Calculated properties

MgB2C2 (Pnnm) | derived from diffusion Monte Carlo on cohesion (with LDA's fixed nodes) and from the RPA on formation and cohesion (on r2SCAN's orbitals) | cohesive energy missed by the RPA: 0.34 eV atom⁻¹
BeF2 (I-42d) | derived from diffusion Monte Carlo on cohesion (with LDA's fixed nodes) and from the RPA on formation and cohesion (on r2SCAN's orbitals) | cohesive energy missed by the RPA: 0.27 eV atom⁻¹
anti-Ruddlesden–Popper Ba4As2O (#139) | derived from diffusion Monte Carlo on cohesion (with LDA's fixed nodes) and from the RPA on formation and cohesion (on r2SCAN's orbitals) | cohesive energy missed by the RPA: 0.16 eV atom⁻¹
SrBr2 (#136) | derived from diffusion Monte Carlo on cohesion (with LDA's fixed nodes) and from the RPA on formation and cohesion (on r2SCAN's orbitals) | cohesive energy missed by the RPA: 0.23 eV atom⁻¹
rutile MgF2 (P42/mnm) | derived from diffusion Monte Carlo on cohesion (with LDA's fixed nodes) and from the RPA on formation and cohesion (on r2SCAN's orbitals) | cohesive energy missed by the RPA: 0.20 eV atom⁻¹
chalcopyrite MgSiN2 | derived from diffusion Monte Carlo on cohesion (with LDA's fixed nodes) and from the RPA on formation and cohesion (on r2SCAN's orbitals) | cohesive energy missed by the RPA: 0.19 eV atom⁻¹
Si2O3Se (#46) | derived from diffusion Monte Carlo on cohesion (with LDA's fixed nodes) and from the RPA on formation and cohesion (on r2SCAN's orbitals) | cohesive energy missed by the RPA: 0.31 eV atom⁻¹
BO (#58) | derived from diffusion Monte Carlo on cohesion (with LDA's fixed nodes) and from the RPA on formation and cohesion (on r2SCAN's orbitals) | cohesive energy missed by the RPA: 0.35 eV atom⁻¹
CsCl-type SrO | derived from diffusion Monte Carlo on cohesion (with LDA's fixed nodes) and from the RPA on formation and cohesion (on r2SCAN's orbitals) | cohesive energy missed by the RPA: 0.15 eV atom⁻¹
cubic SrF2 | derived from diffusion Monte Carlo on cohesion (with LDA's fixed nodes) and from the RPA on formation and cohesion (on r2SCAN's orbitals) | cohesive energy missed by the RPA: 0.22 eV atom⁻¹
AsF5 (#194) | derived from diffusion Monte Carlo on cohesion (with LDA's fixed nodes) and from the RPA on formation and cohesion (on r2SCAN's orbitals) | cohesive energy missed by the RPA: 0.20 eV atom⁻¹
CO2 phase I | derived from diffusion Monte Carlo on cohesion (with LDA's fixed nodes) and from the RPA on formation and cohesion (on r2SCAN's orbitals) | cohesive energy missed by the RPA: 0.32 eV atom⁻¹
SrBC2 (#12) | derived from diffusion Monte Carlo on cohesion (with LDA's fixed nodes) and from the RPA on formation and cohesion (on r2SCAN's orbitals) | cohesive energy missed by the RPA: 0.36 eV atom⁻¹
Mg2OF2 (#166) | derived from diffusion Monte Carlo on cohesion (with LDA's fixed nodes) and from the RPA on formation and cohesion (on r2SCAN's orbitals) | cohesive energy missed by the RPA: 0.18 eV atom⁻¹
Ca2SBr2 (#164) | derived from diffusion Monte Carlo on cohesion (with LDA's fixed nodes) and from the RPA on formation and cohesion (on r2SCAN's orbitals) | cohesive energy missed by the RPA: 0.30 eV atom⁻¹
SiBAsO6 (#1) | derived from diffusion Monte Carlo on cohesion (with LDA's fixed nodes) and from the RPA on formation and cohesion (on r2SCAN's orbitals) | cohesive energy missed by the RPA: 0.34 eV atom⁻¹
BN (#216) | derived from diffusion Monte Carlo on cohesion (with LDA's fixed nodes) and from the RPA on formation and cohesion (on r2SCAN's orbitals) | cohesive energy missed by the RPA: 0.34 eV atom⁻¹
CO (#62) | derived from diffusion Monte Carlo on cohesion (with LDA's fixed nodes) and from the RPA on formation and cohesion (on r2SCAN's orbitals) | cohesive energy missed by the RPA: 0.27 eV atom⁻¹
MgB7 (#74) | derived from diffusion Monte Carlo on cohesion (with LDA's fixed nodes) and from the RPA on formation and cohesion (on r2SCAN's orbitals) | cohesive energy missed by the RPA: 0.38 eV atom⁻¹
SO2 (#41) | derived from diffusion Monte Carlo on cohesion (with LDA's fixed nodes) and from the RPA on formation and cohesion (on r2SCAN's orbitals) | cohesive energy missed by the RPA: 0.15 eV atom⁻¹
P4S5 (P21) | derived from diffusion Monte Carlo on cohesion (with LDA's fixed nodes) and from the RPA on formation and cohesion (on r2SCAN's orbitals) | cohesive energy missed by the RPA: 0.08 eV atom⁻¹
BaI2 (#225) | derived from diffusion Monte Carlo on cohesion (with LDA's fixed nodes) and from the RPA on formation and cohesion (on r2SCAN's orbitals) | cohesive energy missed by the RPA: 0.22 eV atom⁻¹
SiB5C (C2/m) | derived from diffusion Monte Carlo on cohesion (with LDA's fixed nodes) and from the RPA on formation and cohesion (on r2SCAN's orbitals) | cohesive energy missed by the RPA: 0.41 eV atom⁻¹
Al3SbTe3 (R3m) | derived from diffusion Monte Carlo on cohesion (with LDA's fixed nodes) and from the RPA on formation and cohesion (on r2SCAN's orbitals) | cohesive energy missed by the RPA: 0.14 eV atom⁻¹
Al2SiSe (#122) | derived from diffusion Monte Carlo on cohesion (with LDA's fixed nodes) and from the RPA on formation and cohesion (on r2SCAN's orbitals) | cohesive energy missed by the RPA: 0.18 eV atom⁻¹
SiB2CS2 (R3m) | derived from diffusion Monte Carlo on cohesion (with LDA's fixed nodes) and from the RPA on formation and cohesion (on r2SCAN's orbitals) | cohesive energy missed by the RPA: 0.35 eV atom⁻¹
Al4Si4C7 (#166) | derived from diffusion Monte Carlo on cohesion (with LDA's fixed nodes) and from the RPA on formation and cohesion (on r2SCAN's orbitals) | cohesive energy missed by the RPA: 0.38 eV atom⁻¹
B4C (#8) | derived from diffusion Monte Carlo on cohesion (with LDA's fixed nodes) and from the RPA on formation and cohesion (on r2SCAN's orbitals) | cohesive energy missed by the RPA: 0.47 eV atom⁻¹
CaTe (#194) | derived from diffusion Monte Carlo on cohesion (with LDA's fixed nodes) and from the RPA on formation and cohesion (on r2SCAN's orbitals) | cohesive energy missed by the RPA: 0.31 eV atom⁻¹
AlSbO4 (#113) | derived from diffusion Monte Carlo on cohesion (with LDA's fixed nodes) and from the RPA on formation and cohesion (on r2SCAN's orbitals) | cohesive energy missed by the RPA: 0.31 eV atom⁻¹
β-B2O3 (#36) | derived from diffusion Monte Carlo on cohesion (with LDA's fixed nodes) and from the RPA on formation and cohesion (on r2SCAN's orbitals) | cohesive energy missed by the RPA: 0.40 eV atom⁻¹
SrSi2 (#186) | derived from diffusion Monte Carlo on cohesion (with LDA's fixed nodes) and from the RPA on formation and cohesion (on r2SCAN's orbitals) | cohesive energy missed by the RPA: 0.15 eV atom⁻¹